When Al on Ti's site next to Nb on Ti's site in tetragonal SrTiO3 (I4/mcm) (charge 0, atom: Nb with 6 O at 1.96 to 1.99 Å, part of the defect) is calculated with HSE06 ΔSCF on r²SCAN geometries (remark: such values missed their lab check, which had only other elements), the core-level Nb 3d binding-energy shift (relative to Nb on Ti's site at charge +1) is -0.02 eV.

When a niobium substitutional on hafnium adjacent to a lutetium substitutional on hafnium in monoclinic hafnia (No. 14) (charge 0, atom: Nb with 7 O at 1.89 to 2.25 Å, part of the defect) is calculated with HSE06 ΔSCF on r²SCAN geometries (remark: such values missed their lab check, which had only other elements), the core-level Nb 3d binding-energy shift (relative to Nb on Hf's site at charge +1) is -0.31 eV.

When a niobium substitutional on zirconium adjacent to a chlorine substitutional on oxygen in baddeleyite (zirconium dioxide) (charge -2, on the O site with 3 Zr at 2.05 to 2.16 Å, atom: Nb with 5 O at 2.03 to 2.25 Å, 1 Cl at 2.46 Å and 1 Zr at 2.74 Å, part of the defect) is calculated with PBEsol ΔSCF on r²SCAN geometries (remark: such values missed their lab check, which had only other elements), the core-level Nb 3d binding-energy shift (relative to Nb on Zr's site at charge +1) is -4.24 eV.

When a niobium substitutional on tungsten adjacent to a nitrogen substitutional on sulfur in 2H-tungsten disulfide (No. 194) (2H polytype, at the measured lattice, charge 0, atom: Nb with 1 N at 2.03 Å and 5 S at 2.45 to 2.48 Å, part of the defect) is calculated with PBEsol ΔSCF on r²SCAN geometries (remark: such values missed their lab check, which had only other elements), the core-level Nb 3d binding-energy shift (relative to Nb on W's site at charge -1) is 0.42 eV.